DFT results

IrNi (space group I41/amd) was studied in SevenNet-0 (machine-learned potential), where its bulk modulus B equals 280 GPa.